DFT results

Ge<sub>7</sub>S<sub>2</sub>Se<sub>3</sub>Te<sub>2</sub> (Cm, no. 8), neutral F<sub>i</sub> center, 42-atom simulation cell
functional: r2SCAN
largest host-atom relaxation distance: 0.875 angstrom

SnGeSi12 (R3m), neutral O interstitial, 56-atom cell
functional: r2SCAN
largest host-atom relaxation distance: 0.375 angstrom

CdPo (F-43m, no. 216), neutral Cd<sub>i</sub> center, 32-atom simulation cell
functional: r2SCAN
largest host-atom relaxation distance: 0.171 angstrom

In<sub>5</sub>Al<sub>3</sub>P<sub>8</sub> (Cm, no. 8), neutral Cu<sub>i</sub> center, 32-atom simulation cell
functional: r2SCAN
largest host-atom relaxation distance: 0.080 angstrom

YGa<sub>3</sub> (Pm-3m, no. 221), neutral Y<sub>i</sub> center, 32-atom simulation cell
functional: r2SCAN
largest host-atom relaxation distance: 0.708 angstrom

Mg<sub>7</sub>In (C2/m, no. 12), neutral N<sub>i</sub> center, 32-atom simulation cell
functional: r2SCAN
largest host-atom relaxation distance: 0.169 angstrom

Ca<sub>3</sub>RuO<sub>6</sub> (R-3, no. 148), neutral V<sub>O</sub> center (site 1 of 2), 40-atom simulation cell
functional: r2SCAN
largest host-atom relaxation distance: 0.741 angstrom

Au<sub>6</sub>InSn<sub>3</sub> (Cmc2<sub>1</sub>, no. 36), neutral C<sub>i</sub> center, 40-atom simulation cell
functional: PBEsol
largest host-atom relaxation distance: 0.755 angstrom

InAl<sub>2</sub>BP<sub>4</sub> (Cm, no. 8), neutral V<sub>P</sub> center (site 3 of 4), 32-atom simulation cell
functional: r2SCAN
largest host-atom relaxation distance: 0.666 angstrom

KFeAgF<sub>6</sub> (C2, no. 5), neutral V<sub>F</sub> center (site 1 of 3), 27-atom simulation cell
functional: HSE06
largest host-atom relaxation distance: 0.457 angstrom

PtPdNi<sub>4</sub> (F-43m, no. 216), neutral H<sub>i</sub> center, 24-atom simulation cell
functional: r2SCAN
largest host-atom relaxation distance: 0.100 angstrom

Na<sub>2</sub>Te<sub>3</sub>Mo<sub>3</sub>O<sub>16</sub> (C2, no. 5), neutral V<sub>O</sub> center (site 8 of 8), 24-atom simulation cell
functional: HSE06
largest host-atom relaxation distance: 0.690 angstrom

Zn2SSe (Cm), neutral Se interstitial, 24-atom cell
functional: PBEsol
largest host-atom relaxation distance: 1.024 angstrom

rhombohedral perovskite KNbO<sub>3</sub>, neutral O<sub>i</sub> center, 35-atom simulation cell
functional: r2SCAN
largest host-atom relaxation distance: 0.671 angstrom

ScBiRu2O6 (R3), neutral O interstitial, 30-atom cell
functional: r2SCAN
largest host-atom relaxation distance: 1.061 angstrom

CaPt<sub>3</sub>B (Pm, no. 6), neutral B<sub>i</sub> center, 30-atom simulation cell
functional: r2SCAN
largest host-atom relaxation distance: 0.236 angstrom

Ga<sub>6</sub>SbAs<sub>5</sub> (P31m, no. 157), neutral Cu<sub>i</sub> center, 36-atom simulation cell
functional: r2SCAN
largest host-atom relaxation distance: 0.152 angstrom

NaSrRhF6 (P312, no. 149), neutral oxygen at an interstitial site (O_i), 27-atom cell
functional: HSE06
largest host-atom relaxation distance: 1.441 angstrom

MgAu<sub>6</sub>Zn<sub>5</sub> (C2/m, no. 12), neutral C<sub>i</sub> center, 24-atom simulation cell
functional: r2SCAN
largest host-atom relaxation distance: 0.579 angstrom

Mn2CuGe (P4/mmm), neutral H interstitial, 32-atom cell
functional: r2SCAN
largest host-atom relaxation distance: 0.063 angstrom

Y2H2BrI3 (P3m1), neutral Li interstitial, 32-atom cell
functional: r2SCAN+D3(BJ)
largest host-atom relaxation distance: 0.047 angstrom

Au (R-3m, no. 166), neutral O<sub>i</sub> center, 27-atom simulation cell
functional: r2SCAN+D3(BJ)
largest host-atom relaxation distance: 0.441 angstrom

NaLiNb2Se4 (P-3m1), neutral Nb interstitial, 32-atom cell
functional: r2SCAN
largest host-atom relaxation distance: 2.289 angstrom

Sc<sub>7</sub>CoCl<sub>12</sub> (R-3, no. 148), neutral Cl<sub>i</sub> center, 40-atom simulation cell
functional: r2SCAN
largest host-atom relaxation distance: 0.980 angstrom

MgYZn<sub>4</sub> (P6/mmm, no. 191), neutral Mg<sub>i</sub> center, 36-atom simulation cell
functional: r2SCAN
largest host-atom relaxation distance: 1.049 angstrom

CaMnF<sub>6</sub> (P312, no. 149), neutral Ar<sub>i</sub> center, 24-atom simulation cell
functional: r2SCAN
largest host-atom relaxation distance: 0.829 angstrom

As (P-3m1, no. 164), neutral N<sub>i</sub> center, 36-atom simulation cell
functional: r2SCAN+D3(BJ)
largest host-atom relaxation distance: 0.892 angstrom

Ga<sub>5</sub>N<sub>2</sub>PAs<sub>2</sub> (Cm, no. 8), neutral V<sub>Ga</sub> center (next to 1 N), 30-atom simulation cell
functional: r2SCAN
largest host-atom relaxation distance: 0.395 angstrom

Ti<sub>2</sub>Hf<sub>3</sub>C<sub>3</sub>N<sub>2</sub> (R3m, no. 160), neutral H<sub>i</sub> center, 40-atom simulation cell
functional: r2SCAN
largest host-atom relaxation distance: 0.149 angstrom

Li<sub>3</sub>TaSSe<sub>3</sub> (R3m, no. 160), neutral F<sub>i</sub> center, 32-atom simulation cell
functional: r2SCAN
largest host-atom relaxation distance: 1.239 angstrom

AuCu<sub>2</sub>GaS<sub>4</sub> (I-42m, no. 121), neutral S<sub>i</sub> center, 32-atom simulation cell
functional: r2SCAN
largest host-atom relaxation distance: 0.856 angstrom

Mg<sub>3</sub>Y<sub>3</sub>PtCuZn (P3, no. 143), neutral Mg<sub>i</sub> center, 27-atom simulation cell
functional: r2SCAN
largest host-atom relaxation distance: 1.599 angstrom